Simulation summary

## rutile titania, Hg at the Ti position (HgTi), charge -1, spin 1/2, about Ci symmetry, nucleus: O with 2 Ti at 1.93 to 1.94 Å and 1 Hg at 2.13 Å, 2.13 Å from the atom with the most spin, mean of 2 alike
DD-PBE0 on HSE06 geometries results
remark: this charge is never the stable one
¹⁷O isotropic hyperfine coupling constant: -36.3 MHz
¹⁷O dipolar hyperfine coupling T (A∥ = a_iso + 2T): -34.6 MHz
¹⁷O nuclear quadrupole coupling e²Qq/h: -6.50 MHz
atomic spin population (Voronoi partitioning): 0.212 electrons

## amorphous MgSiO3 network, reaction Mg-O + H2 → Mg-H + H-O of one molecule with one Mg-O bond, lowest of all such bonds tested
r2SCAN on r2SCAN+rVV10 geometries results
remark: barely checked against measurements; a learned potential made the glass; probably about 0.2 eV too low, to judge by coupled cluster on molecules; the search is unsure in glasses with a metal; includes a lasting rearrangement of the glass; a higher saddle may lie on the way
E(TS) − E(free molecule) − E(empty glass): 1.33 eV

## amorphous indium gallium zinc oxide with an atomic ratio of In:Ga:Zn = 2:3:1, O atom (neighbours Ga at 1.86 Å (which has 4 O), Ga at 1.95 Å (5 O), In at 2.16 Å (4 O); 3.64 Å from the defect) at interstitial H (charge -1; as H on metal; nearest metals In at 1.7 Å, Zn at 2.7 Å, Zn at 2.9 Å, Ga at 3.3 Å and Ga at 3.8 Å)
HSE06 on r2SCAN geometries results
remark: such values missed their lab check; a learned potential made the glass; usually not the lowest form at this charge; includes a lasting rearrangement of the glass
C_Q (e²qQ/h) of ¹⁷O: 6.54 MHz
quadrupolar asymmetry parameter η_Q: 0.38

## AlN(0001) with 0.75 ML NH2 and 0.25 ML NH3 on top Al sites, recoil ejection of Al(NH2) from the surface, outward normal recoil of the entire Al(NH2) group, E = 13.92 eV (3 Al-N bonds to the substrate, Al depth 2.42 Å from the topmost atom), 1.00 nm² lateral cell, 0 K, 1 trajectory, ejected fragment = kicked atoms + ligands carried along − any that split off
r2SCAN molecular dynamics results
remark: may be off, as the trajectory didn't conserve energy well
M_frag (atomic spheres) at 372.81 fs: 0.27 Bohr magnetons
M_frag (atomic spheres) at 416.59 fs: 0.25 Bohr magnetons

## amorphous ternary oxide containing gallium and zinc in a mole ratio of 5 to 1, O atom (bonded to 3 Ga; 2.77 Å from the defect) at an O vacancy (charge +2; the missing O was bonded to 3 Ga; nearest metals Ga at 2.6 Å, Ga at 2.7 Å, Ga at 2.8 Å, Ga at 3.0 Å and Ga at 3.4 Å)
DFT-r2SCAN results
remark: not checked against measurements; a learned potential made the glass; without the cell's charged background, about 0.2 eV higher per unit of positive charge; with the core hole its sign may differ
initial-state contribution to the O 1s binding energy shift from the average over O atoms in the defect-free film: -0.14 eV
defect-induced initial-state shift in the O 1s binding energy of the same atom: 0.05 eV

## lone Fe adatom at a step of Pt(100) whose edge runs along a close-packed row
r2SCAN+rVV10 results
remark: this method missed its lab check on metal adatoms; the program warned about an electronic state
step-foot adsorption energy, E_ads = E(slab+atom) − E(slab) − E(atom): -5.705 eV

## rhenium (Re) (#194), tensile loading in the [0001] direction, uniaxial stress state
DFT-PBEsol results
remark: in r2SCAN the structure is unstable, or nearly so, even before it's strained
true stress σ at a tensile strain of 15%: 54.7 GPa
true stress σ at a tensile strain of 17.5%: 57.5 GPa
true stress σ at a tensile strain of 20%: 58.9 GPa
true stress σ at a tensile strain of 22.5%: 58.5 GPa
true stress σ at a tensile strain of 25%: 56.5 GPa

## m-zirconium oxide, F at the O position next to N at the O position (FO–NO), charge -1, spin 1/2, on the O site with 4 Zr at a mean 2.21 Å and the O site with 3 Zr at a mean 2.09 Å, about C1 symmetry, nucleus: Zr with 7 O at 2.08 to 2.26 Å, 3.24 Å from the atom with the most spin
DFT-HSE06 results
remark: not checked against measurements
quadrupolar coupling constant of ⁹¹Zr: -15.0 MHz
electric field gradient asymmetry parameter: 0.56

## InGaZnO4 (amorphous, low density, 5.24 g/cm³), Ga atom (bonded to 4 O; to 5 O without the defect; 2.60 Å from the defect) at an O vacancy with one H 3.1 Å away (charge -1; as H on metal; the missing O was bonded to 1 In, 2 Ga and 1 Zn; the metals nearest to the vacant site are Zn at 1.6 Å, In at 2.0 Å, Ga at 2.3 Å, In at 3.2 Å and Ga at 3.4 Å)
DFT-r2SCAN results
remark: not checked against measurements; a learned potential made the glass; it may ionize in a larger cell; metals trap two of the electrons, and in HSE06 such forms are almost never as stable as charge +1; without the cell's charged background, about 0.2 eV higher per unit of positive charge; with the core hole its sign may differ
initial-state contribution to the Ga 1s binding energy shift from the average over Ga atoms in the defect-free film: -0.06 eV
defect-induced initial-state shift in the Ga 1s binding energy of the same atom: 0.03 eV

## hexagonal boron nitride, Al at the B position next to C at the B position (AlB–CB), at the measured lattice, charge 0, spin 1/2, about C1 symmetry, nucleus: N with 1 C at 1.43 Å and 2 B at 1.45 to 1.49 Å, 1.43 Å from the atom with the most spin
DFT-HSE06 results
PAW-sphere p spin population of the atom: -0.007 electrons

## the gas-phase dissociative electron attachment e⁻ + NbCl5(NMe3) → NbCl4(NMe3)⁻ + Cl
ωB97M-V//ωB97X-D3(BJ) results
remark: not checked against measurements; far from the other functionals
0 K thermochemical limit for the reaction: 0.18 eV

## beta-Si3N4 (P63/m), vanadium (V, which isn't a vacancy) on Si's site, charge -2, spin 3/2, about Cs symmetry, nucleus: Si with 4 N at 1.63 to 1.76 Å, 2.95 Å from the atom with the most spin, mean of 2 alike
DD-PBE0 on HSE06 geometries results
remark: the isotropic part lacks core polarization
isotropic hyperfine interaction with the ²⁹Si nucleus: -7.24 MHz
anisotropic ²⁹Si hyperfine constant b (A∥ = a + 2b): 0.65 MHz

## zincblende zinc(II) selenide, C at the Se position (CSe), charge state -2, free-carrier scattering neglected
PBEsol (partly with r2SCAN force constants) + T-matrix and Boltzmann transport results
remark: the same calculation in r2SCAN missed its lab check on dopants that give free carriers; the defect's scattering is probably a little low
defect concentration giving Δκ_L/κ_L,0 = −10% at room temperature: 3.6e+19 cm⁻³
defect concentration giving Δκ_L/κ_L,0 = −50% at room temperature: 6.1e+20 cm⁻³

## Ge(110), with one H on each top Ge atom, etch step H(g) → H (on the site's own Ge), with the surface's Ge-Ge parted (the first reaction of H• near the Ge-Ge chain bond of (*Ge)(*GeH)2GeH), 1.36 nm² cell
r2SCAN+rVV10 results
shift in the cell's outward dipole moment in the adsorbed-product state, referenced to the surface before the step: -0.05 e Å

## boron at the (110) twist boundary (Σ3) of bcc tungsten, solute coverage of 1.17 nm⁻²
RPBE results
remark: the same calculation in r2SCAN missed its lab check
most negative segregation energy among the sites, from the most stable site in bulk W (negative = attractive): -1.50 eV

## monoclinic P21/c phase of HfO2 with 3.12% of the O atoms removed for charge compensation and 12.5% of the cations replaced by Y, layer by layer, in adjacent cation planes normal to the b axis of the ferroelectric phase, Hf28Y4O62 supercell, zero stress
r2SCAN+rVV10 results
average transverse effective charge Z*_T of Y: 3.88 e
average transverse effective charge Z*_T of Hf: 5.07 e
average transverse effective charge Z*_T of O: -2.54 e

## amorphous ternary oxide containing gallium and zinc in a mole ratio of 1 to 2, O atom (bonded to 1 Ga and 3 Zn; 3.89 Å from the defect) at an O vacancy (charge +2; the missing O was bonded to 2 Ga and 2 Zn; nearest metals Zn at 2.1 Å, Ga at 2.2 Å, Ga at 2.5 Å, Zn at 2.6 Å and Zn at 3.1 Å)
DFT-r2SCAN results
remark: such values missed their lab check; a learned potential made the glass; includes a lasting rearrangement of the glass; the sign means little, as η is near 1
C_Q (e²qQ/h) of ¹⁷O: -1.74 MHz
quadrupolar asymmetry parameter η_Q: 0.90

## dicopper oxide (Cu2O) (#224), Zn at the Cu position next to H in an interstitial position (Zn_Cu–H_i), charge state 0, C1 symmetry, close to Cs
RPBE at r2SCAN's lattice results
remark: the structure may be metastable in r2SCAN
length of the defect's H-Zn bond: 1.607 Å

## outward diffusion of O at the Si-terminated NbSi2(10-12) surface, 1.0 O atoms/nm², from its most stable site 2.15 to 4.3 Å deep to that up to 2.15 Å deep
BEEF-vdW on rescaled rev-vdW-DF2 geometries results
remark: not checked against measurements; a lower route may have been missed; not the effective barrier, as the route passes a lower minimum that would trap the atom
transition-state energy relative to the initial state, excluding zero-point energy: 0.66 eV

## amorphous indium gallium zinc oxide with an atomic ratio of In:Ga:Zn = 3:1:1, Zn atom (neighbours O at 1.96, 1.99 and 2.04 Å; H at 1.60 Å; nearest metal In at 3.06 Å; 1.6 Å from the defect) at an O vacancy holding one H (charge -1; as H on metal; the missing O was bonded to 2 In and 2 Zn; nearest metals Zn at 1.7 Å, In at 2.2 Å, Zn at 2.3 Å, In at 2.6 Å and Zn at 3.7 Å)
LAK ΔSCF on r2SCAN geometries results
remark: not checked against measurements; a learned potential made the glass; it may ionize in a larger cell; metals trap two of the electrons, and in HSE06 such forms are almost never as stable as charge +1; without the cell's charged background, about 0.2 eV higher per unit of positive charge
core-electron binding energy shift ΔCEBE of Zn 2p from the Zn mean in the defect-free film: -0.30 eV

## Ga7AlAs8 (#216), Au at the Al position (AuAl), alloy with ordered site occupancies
DD-RSH-CAM results
remark: may be too deep
full width at half maximum of the emission band at room temperature for hole capture at charge -2: 0.19 eV

## α-Al2O3 (R-3c), C on Al's site next to Ga on Al's site, charge +2, spin 1/2, about C1 symmetry, nucleus: O with 4 Al at 1.88 to 2.04 Å, 2.43 Å from the atom with the most spin
DFT-HSE06 results
¹⁷O isotropic hyperfine coupling constant: -25.1 MHz
¹⁷O dipolar hyperfine coupling T (A∥ = a_iso + 2T): -28.7 MHz
¹⁷O nuclear quadrupole coupling e²Qq/h: -1.16 MHz
electric field gradient asymmetry parameter: 0.86
atomic spin population (Voronoi partitioning): 0.165 electrons
site-projected net spin of s character (PAW sphere): 0.004 electrons

## zincblende indium(III) phosphide (#216), Ta at the In position (TaIn), spin magnetic moments of 0 and 1 μB in charge states +2 and +1, respectively
HISS results
remark: from an extrapolated curve; such barriers missed their lab check, and real ones can be far lower
classical barrier to electron trapping by the defect in charge state +2, from configuration-coordinate curves: 1.38 eV

## otherwise H-saturated diamond(001)-2×1 slab, reaction H(g) + NH2* → NH* + H2(g) (abstraction by a radical) at a surface C atom, H* on an C next to the site, 1.01 nm² cell
rev-vdW-DF2//r2SCAN+rVV10 results
remark: not checked against measurements
adsorption energy before reaction (negative if bound): -0.13 eV
net reaction energy including product desorption, from separated reactants to separated products: -0.43 eV
energy of reaction from isolated reactants to adsorbed products, before any product desorbs: -0.49 eV
ΔE_des of the gaseous product: 0.06 eV

## w-Al0.67Sc0.33N(0001) capacitor (Mo(110) electrodes, shorted, V = 0), 8 cation planes thick, ordered alloy with zigzag chains of the rarer cation, bcc Mo strained to fit the film, abrupt single-domain model, with Al in place of all the outermost cations at its top interface, polarized away from the top interface, at the interface that the polarization points away from
r2SCAN+rVV10 results
remark: not checked against measurements
N(film)–Mo(electrode) contacts per unit interface area: 20.5 per nm²
shortest contact distance between film N and electrode Mo atoms: 2.18 Å
⟨d⟩ of N(film)–Mo(electrode) contacts: 2.39 Å
Al(film)–Mo(electrode) contacts per unit interface area: 22.9 per nm²
shortest contact distance between film Al and electrode Mo atoms: 2.63 Å
⟨d⟩ of Al(film)–Mo(electrode) contacts: 2.92 Å

## layered h-ZnO (constrained flat) with 8.33 cat.% Na and charge-compensating oxygen vacancies (4.17% of O sites), zero stress, one Zn44Na4O46 special quasirandom structure (SQS)
DFT (LDA) results
remark: not checked against measurements
ΔE relative to wurtzite: 93.0 meV per formula unit

## the aqueous cleavage of the Mo-N bond of MoO2(OH)-NHMoO2OH (a cluster model of the oxidised surface of a nitride of Mo) by HF, 3 further explicit waters, etchant at 1 mol/L, a path on which the metal first binds the new group
PBE0-D3(BJ)/SMD//B3LYP-D4 results
remark: this method missed its lab check; the metal has fewer neighbors than in many solids, so may react far more easily than its film; the metal may hold too few waters; ωB97M-V's barriers on metals are below measured ones; forms with a further bridge, which can be much lower, were left out
largest free energy barrier at 25 °C measured from the reactants or any preceding minimum: 14.9 kJ/mol
lg(k/s⁻¹) per bond from Eyring theory at 25 °C and c(etchant) = 1 mol/L: 10.2

## Al3Hf (I4/mmm), free-standing 2.35 nm thick (112) film, D022 structure, 10 atomic layers, 300 K, current along [11-1]
RPBE on rescaled r2SCAN geometries results
remark: not checked against measurements
width-normalized ballistic conductance at ΔE_F = -0.2 eV: 10.9 G₀/nm
width-normalized ballistic conductance at ΔE_F = -0.1 eV: 10.9 G₀/nm
width-normalized ballistic conductance at ΔE_F = +0.1 eV: 10.0 G₀/nm
width-normalized ballistic conductance at ΔE_F = +0.2 eV: 9.08 G₀/nm

## gas-phase reaction Rh(CH2CHCH2)(CO)2 + CH3SH → Rh(CH3S)(CO)2 + CH3CHCH2
ωB97X-D3(BJ) results
activation entropy ΔS‡ at 298 K and 1 bar for the singlet pathway from isolated reactants: -170.9 J/(mol K)
ΔZPVE from the separated reactants to the singlet TS: -2.7 kJ/mol

## monoclinic hafnium dioxide (#14), Ta at the Hf position next to Zr at the Hf position (TaHf–ZrHf), charge 0, spin 1/2, about C1 symmetry, nucleus: Hf with 7 O at 2.04 to 2.25 Å, 3.42 Å from the atom with the most spin
r2SCAN on HSE06 geometries results
remark: hardly checked against measurements for such a metal; the isotropic part lacks core polarization
¹⁷⁷Hf Fermi contact hyperfine interaction: 23.2 MHz
¹⁷⁷Hf anisotropic hyperfine parameter b (A∥ = a + 2b): -0.42 MHz

## amorphous ternary oxide containing indium and zinc in a mole ratio of 1 to 2, O atom (bonded to 1 In and 3 Zn; 3.39 Å from the defect) at an O vacancy (charge 0; the missing O was bonded to 1 In and 3 Zn; nearest metals Zn at 1.7 Å, Zn at 1.8 Å, In at 2.2 Å, Zn at 2.7 Å and In at 3.0 Å)
DFT-r2SCAN results
remark: such values missed their lab check; a learned potential made the glass; it may ionize in a larger cell; includes a lasting rearrangement of the glass; the sign means little, as η is near 1
C_Q (e²qQ/h) of ¹⁷O: 2.10 MHz
quadrupolar asymmetry parameter η_Q: 0.93

## H-covered GaN(0001), reaction N2H4(g) + H* → N2H3* + H2(g) (exchange with a surface group; the molecule's H atom bonds to the surface group's H atom, and the rest of the molecule stays on the surface) at a surface Ga atom, H on three top atoms in four, 1.05 nm² cell
rev-vdW-DF2//r2SCAN+rVV10 results
remark: not checked against measurements
adsorption energy before reaction (negative if bound): -1.69 eV
net reaction energy including product desorption, from separated reactants to separated products: -1.19 eV
energy of reaction from isolated reactants to adsorbed products, before any product desorbs: -1.35 eV
ΔE_des of the gaseous product: 0.16 eV